Computed values

## SO2ClF (Pca21)
r2SCAN + spin-orbit coupling results
r2SCAN band gap with spin-orbit coupling: 5.51 eV

## O6Sb2TiZn (Pm)
HSE06 results
calculated smallest direct band-gap energy E_g,dir: 4.15 eV
calculated band gap in the presence of spin-orbit coupling: 3.90 eV
calculated minimum direct band gap with spin-orbit coupling: 4.09 eV

## HfLaPd6 (P4/mmm)
r2SCAN results
plasma energy: 3.66 eV
√⟨v_F²⟩: 6.80 ×10⁵ m/s
ρ_0λ product: 26.8 ×10⁻¹⁶ Ω m²
minimum plasma frequency: 3.41 eV
maximum plasma frequency: 3.77 eV
ρ_0λ along the best axis: 24.3 ×10⁻¹⁶ Ω m²

## BeCdTe2 (Pmn2_1)
r2SCAN+rVV10 results
formation energy from the elements: -0.5 eV atom⁻¹

## NaHg2IO6 (R-3)
r2SCAN shifted to the HSE06 gap results
long-wavelength index of refraction: 2.08
ε_∞: 4.33
real refractive index (589 nm): 2.17
long-wavelength birefringence: 0.123
birefringence at a wavelength of 589 nm: 0.150
direct optical absorption onset E_onset at 1 μm⁻¹: 3.08 eV

## MoNb4Ta4 (I4/mmm)
r2SCAN results
nearest-neighbour bond length d(Ta–Mo): 2.79 Å
shortest Nb–Nb distance: 2.82 Å

## Fe4NiPt (Pmmm)
r2SCAN results
interband contribution to ε_2 at 3 eV: 14
interband contribution to ε_2 at 5 eV: 6.3

## Ir3Nb2Zr3 (P6_3/mcm)
r2SCAN results
Zr 4d PDOS per atom integrated over occupied states: 3.0
Zr 4d-band center vs. E_F (occupied states): -2.24 eV
Nb 4d PDOS per atom integrated over occupied states: 4.2
Nb 4d-band center vs. E_F (occupied states): -2.71 eV
Ir 5d PDOS per atom integrated over occupied states: 7.9
Ir 5d-band center vs. E_F (occupied states): -3.38 eV

## Bi2CmO4Br (P4/mmm)
r2SCAN results
energy offset ΔE to the next same-spin valence band: 0.68 eV

## Al2BaIr2 (P4/nmm)
r2SCAN results
shear modulus: 39.6 GPa
Young's modulus E: 105 GPa
Poisson's ratio: 0.32
ρ_calc: 9.51 g/cm3
bulk modulus of elasticity: 98.1 GPa
universal elastic anisotropy index: 0.22

## rhombohedral Sb2Te3 (R-3m)
r2SCAN+rVV10 results
V_zz at the Sb nucleus: 0.98 ×10²¹ V/m²
η of the EFG at Sb: 0.00
modulus of the antimony nuclear quadrupole coupling e²Qq/h: 12.8 MHz
highest zero-field quadrupole resonance frequency of the Sb nuclei: 3.85 MHz

## GaO5V2 (C2/c)
r2SCAN+U shifted to the HSE06 gap results
refractive index at 589 nm nearly normal to the ab plane: 2.17
RI at 589 nm (along b): 3.44
index of refraction at 5° to the a-axis for a wavelength of 589 nm: 3.60

## Hf2InZr (I4/mmm)
r2SCAN results
plasma energy: 3.52 eV
√⟨v_F²⟩: 3.49 ×10⁵ m/s
ρ_0λ product: 15.3 ×10⁻¹⁶ Ω m²
minimum plasma frequency: 2.00 eV
maximum plasma frequency: 4.07 eV
ρ_0λ along the best axis: 11.5 ×10⁻¹⁶ Ω m²

## La2Cu5Au5 (Pmmm)
r2SCAN results
real part of the dielectric function at 633 nm: -3.9
imaginary part of the dielectric function at 633 nm: 8.9

## Co2Sn3Te3 (R-3)
r2SCAN results
formation energy from the elements: -0.2 eV atom⁻¹

## As2C2Hf3Nb (P3m1)
r2SCAN results
wavelength at the reflectance minimum: 440 nm
reflectance at the dip minimum: 39 %